DFT results

RPBE ΔSCF on r²SCAN+rVV10 geometries predicts that a C atom (in C5H5Ru; bonded to H, 2 C and Ru; one of 5 alike) of the adsorbed product of the step RuCp2 → Ru(C5H5)* + C5H5* on Ta(110) (clean surface) (adsorbate coverage of 0.81 per nm²) (remark: its lab check passed, but had no case like this; the product may have lower forms) has a core-level C 1s binding energy (from the Fermi level, calibrated to one measured line) of 284.26 eV.
PBEsol ΔSCF on r²SCAN geometries gives the hafnium-silicon pair (Hf$_{\mathrm{Y}}$–Si$_{\mathrm{Y}}$) in cubic Y$_2$O$_3$ (charge -2, on the Y site with 6 O at 2.25 to 2.33 Å and the Y site with 6 O at 2.28 Å, atom: Si with 2 O at 1.77 to 1.81 Å, part of the defect) (remark: such values missed their lab check; the frozen core may make Si's shifts 10 to 20% too large) a core-level Si 2p binding-energy shift (relative to Si on Y's site at charge +1) of -3.70 eV.
PBEsol ΔSCF on HSE06 geometries predicts that an O atom (bonded to 2 Si at 1.63 Å with an angle of 151°; 6.0 Å from the defect's centre; 5.0 Å into the amorphous SiO2 from the other interface) at interstitial H (charge +1; 4.7 Å into the amorphous SiO2 from the interface) in a stack of SiO$_2$/Si(001) stack stretched biaxially by 1.5% (remark: atoms' shifts narrowly missed their lab check; one small model of the interface) has a core-level O 1s binding-energy shift (relative to the same atom without the defect) of 0.42 eV, an initial-state part of the O 1s shift (relative to the same atom without the defect) of 0.41 eV and a final-state (screening) part of the O 1s shift (relative to the same atom without the defect) of 0.01 eV.
RPBE//rev-vdW-DF2 gives Al(CH$_3$)$_3$* → Al(CH$_3$)$_2$* + CH$_3$* on Al/Al$_3$Ta(110) (Al-terminated substrate, 17.2 added Al/nm²) (cell cross-section 1.4 nm^2) (remark: the surface itself rearranges; the clean surface was searched harder than the layer; it binds differently on the clean surface; the clean surface's value is doubtful) an energy of the transition state less that on the clean surface, both relative to the gas of 0.27 eV.